DFT results

Pt(CH2CHCH2)2 + N2O → PtO(CH2CHCH2)2 + N2 (O transfer, gas phase) | PBE0-D3(BJ)//ωB97X-D3(BJ) (remark: the same calculation in ωB97M-V missed its lab check on activation energies; a far lower saddle may exist) | enthalpy of activation at 298 K (singlet pathway, from separated reactants) 212.9 kJ mol⁻¹
the gas-phase protolysis Pt(CH2CHCH2)2 + HBr → Pt(CH2CHCH2)Br + CH3CHCH2 | r2SCAN-D4//ωB97X-D3(BJ) (remark: the same calculation in ωB97M-V missed its lab check on activation energies) | enthalpy of activation at 298 K (singlet pathway, from separated reactants) 38.5 kJ mol⁻¹
gas-phase reaction MoH2Cp2 + Si(NH2)(OSiH3)3 → MoH(NH2)Cp2 + SiH(OSiH3)3, second reactant: a molecular model of an amino group on oxide; surface modeled: silicon oxynitride | PBE0-D3(BJ)//ωB97X-D3(BJ) (remark: not checked against measurements; part of the path wasn't followed, so the barrier may be higher) | enthalpy of activation at 298 K (singlet pathway, from separated reactants) 170.1 kJ mol⁻¹
gas-phase oxidative addition Rh(MeCp) + CH3OH → RhH(CH3O)(MeCp) | ωB97M-V//ωB97X-D3(BJ) (remark: this method missed its lab check on activation energies) | H(TS) − H(separated reactants) at 298 K on the triplet (S = 1) surface 46.6 kJ mol⁻¹